Computed values

amorphous HfO2 with 6.7 OH groups/nm², C atom (in C4H10O3P; bonded to 3 H and C) of reacted BuPO3H2 (split into C4H10O3P (on Hf) and H (on O)), adsorbate coverage of 0.42 per nm² / PBEsol ΔSCF on r2SCAN+rVV10 geometries (remark: its lab check passed, but had no case like this; one small patch, and a learned potential made the glass; other products may be lower) / C 1s BE (vs. E_vac of the adsorbate-free surface, one-point calibration to experiment) 289.53 eV
surface of dried amorphous SiO2, with exposed Si atoms under strain and 1.4 free OH per square nanometre, C atom (bonded to 3 H and N; one of 6 alike) of intact adsorbed SiH(NMe2)3, adsorbate coverage of 0.69 per nm² / PBEsol ΔSCF on r2SCAN+rVV10 geometries (remark: its lab check passed, but had no case like this; one small patch, and a learned potential made the glass; the surface is metastable, as it has a lower form; at best metastable, as a reacted form is lower) / C 1s BE (vs. E_vac of the adsorbate-free surface, one-point calibration to experiment) 291.96 eV